Simulation summary

formula; symmetry; method; remark; theoretical band gap [eV]
GaIrSrZn2; P4/mmm; DFT-r2SCAN; -; 0.00
InMnO3; P21/m; DFT-HSE06; -; 2.76
Au4SnZn4; I4/m; DFT-HSE06; -; 0.00
Na2NpCl6; P42/mnm; DFT-HSE06; -; 3.61
C2CaK2O6; R-3m; DFT-HSE06; -; 6.35
AuPt5Y6; Cmmm; DFT-r2SCAN; -; 0.00
C4H7KO6; Cc; r2SCAN+rVV10; -; 5.04
O7OsTb3; Cmcm; DFT-HSE06; 4f levels left out; 2.51
CaMg2NpO6; R3; DFT-HSE06; -; 4.11
MgNiO7P2; P-1; DFT-HSE06; -; 5.10
Hf3Nb2Ir3; P63/mcm; DFT-r2SCAN; -; 0.00
AuGe2S2; C2/m; DFT-HSE06; -; 0.00
Rb4Mn3F10; I4/mmm; DFT-HSE06; -; 5.19
Br4IIn; C2/c; DFT-HSE06; -; 2.97
Mo2O7Zn; P21; DFT-HSE06; -; 4.83
Al2Te4O11; P21/c; DFT-r2SCAN; -; 3.22